DFT results

According to r2SCAN, ZnTiO3 [Cmc21] has a Zn 3d orbital occupancy per atom of 9.9, a normalized first moment of the occupied Zn 3d projected density of states about the VBM of -4.56 eV, a Ti 3d orbital occupancy per atom of 1.9, a normalized first moment of the occupied Ti 3d projected density of states about the VBM of -3.36 eV, an O 2p orbital occupancy per atom of 5.1 and a normalized first moment of the occupied O 2p projected density of states about the VBM of -2.70 eV.
According to r2SCAN, Sc3TiPt4 [I4/mmm] has a Sc 3d orbital occupancy per atom of 1.8, a centre of gravity of the occupied Sc 3d states with respect to the Fermi energy of -3.17 eV, a Ti 3d orbital occupancy per atom of 2.8, a centre of gravity of the occupied Ti 3d states with respect to the Fermi energy of -2.56 eV, a Pt 5d orbital occupancy per atom of 9.0 and a centre of gravity of the occupied Pt 5d states with respect to the Fermi energy of -3.93 eV.
According to r2SCAN, MgTi2O5 [P21] has a Ti 3d orbital occupancy per atom of 1.9, a normalized first moment of the occupied Ti 3d projected density of states about the VBM of -2.95 eV, an O 2p orbital occupancy per atom of 5.0 and a normalized first moment of the occupied O 2p projected density of states about the VBM of -2.11 eV.
At the r2SCAN+rVV10 level, AgGaTe3 [C2/c] shows an Ag 4d orbital occupancy per atom of 9.9, a normalized first moment of the occupied Ag 4d projected density of states about the VBM of -4.32 eV, a Ga 4s orbital occupancy per atom of 1.2, a normalized first moment of the occupied Ga 4s projected density of states about the VBM of -7.06 eV, a Ga 4p orbital occupancy per atom of 1.8 and a Te 5s orbital occupancy per atom of 1.8.
According to r2SCAN, Na4Ca2SiP4 [Cc] has a Si 3p orbital occupancy per atom of 2.6, a P 3p orbital occupancy per atom of 4.6 and a normalized first moment of the occupied P 3p projected density of states about the VBM of -1.48 eV.
At the r2SCAN+rVV10 level, NpCl2F5 [P-1] shows a F 2p orbital occupancy per atom of 5.3 and a normalized first moment of the occupied F 2p projected density of states about the VBM of -4.77 eV.
At the r2SCAN+rVV10 level, PbAc2S4 [I-42d] shows a S 3p orbital occupancy per atom of 4.6 and a normalized first moment of the occupied S 3p projected density of states about the VBM of -1.61 eV.
According to r2SCAN, SnNb(PO4)3 [R3c] has a Sn 5s orbital occupancy per atom of 0.5, a normalized first moment of the occupied Sn 5s projected density of states about the VBM of -8.71 eV, a Sn 5p orbital occupancy per atom of 0.9, a normalized first moment of the occupied Sn 5p projected density of states about the VBM of -5.85 eV, a Nb 4d orbital occupancy per atom of 2.5 and a normalized first moment of the occupied Nb 4d projected density of states about the VBM of -4.51 eV.
According to r2SCAN, GdCmZr2O7 [Imma] has a Cm 5f orbital occupancy per atom of 7.1, a centre of the filled Cm 5f band with respect to the valence band maximum of -1.05 eV, a Zr 4d orbital occupancy per atom of 1.7, a normalized first moment of the occupied Zr 4d projected density of states about the VBM of -3.74 eV, an O 2p orbital occupancy per atom of 4.9 and a normalized first moment of the occupied O 2p projected density of states about the VBM of -2.68 eV.
According to r2SCAN, Na3Ga(HPO4)(PO4)(OH) [C2/m] has a P 3p orbital occupancy per atom of 1.1, a normalized first moment of the occupied P 3p projected density of states about the VBM of -4.99 eV, an O 2p orbital occupancy per atom of 5.1 and a normalized first moment of the occupied O 2p projected density of states about the VBM of -2.90 eV.
At the r2SCAN level, Hg4CdF12 [I4/mmm] shows a Hg 5d orbital occupancy per atom of 9.7, a centre of gravity of the occupied Hg 5d states with respect to the Fermi energy of -4.55 eV, a Cd 4d orbital occupancy per atom of 10, a centre of gravity of the occupied Cd 4d states with respect to the Fermi energy of -5.74 eV, a F 2p orbital occupancy per atom of 5.7 and a centre of gravity of the occupied F 2p states with respect to the Fermi energy of -2.70 eV.
According to r2SCAN, PtZnBi [F-43m] has a Bi 6p orbital occupancy per atom of 3.5 and a centre of gravity of the occupied Bi 6p states with respect to the Fermi energy of -3.74 eV.
At the r2SCAN level, PtGeTe [Pmn21] shows a Pt 5d orbital occupancy per atom of 8.8, a centre of gravity of the occupied Pt 5d states with respect to the Fermi energy of -4.19 eV, a Ge 4s orbital occupancy per atom of 1.6, a centre of gravity of the occupied Ge 4s states with respect to the Fermi energy of -8.65 eV, a Ge 4p orbital occupancy per atom of 2.6 and a centre of gravity of the occupied Ge 4p states with respect to the Fermi energy of -3.65 eV.
According to r2SCAN, Ti5Pd6Al [Immm] has a Ti 3d orbital occupancy per atom of 2.8, a centre of gravity of the occupied Ti 3d states with respect to the Fermi energy of -1.96 eV, a Pd 4d orbital occupancy per atom of 9.2, a centre of gravity of the occupied Pd 4d states with respect to the Fermi energy of -3.97 eV, an Al 3p orbital occupancy per atom of 2.5 and a centre of gravity of the occupied Al 3p states with respect to the Fermi energy of -3.57 eV.
According to r2SCAN+U, BaCu4TiO(PO4)4 [P4212] has a Ba 5p orbital occupancy per atom of 6.0, a normalized first moment of the occupied Ba 5p projected density of states about the VBM of -10.09 eV, a Cu 3d orbital occupancy per atom of 9.2, a normalized first moment of the occupied Cu 3d projected density of states about the VBM of -3.17 eV, a Ti 3d orbital occupancy per atom of 2.0 and a normalized first moment of the occupied Ti 3d projected density of states about the VBM of -2.96 eV.
At the r2SCAN+rVV10 level, Ba2GaSbN [P21/m] shows a Ba 5p orbital occupancy per atom of 5.9, a centre of gravity of the occupied Ba 5p states with respect to the Fermi energy of -13.71 eV, a Ga 4s orbital occupancy per atom of 1.2, a centre of gravity of the occupied Ga 4s states with respect to the Fermi energy of -7.22 eV, a Ga 4p orbital occupancy per atom of 1.9 and a centre of gravity of the occupied Ga 4p states with respect to the Fermi energy of -3.25 eV.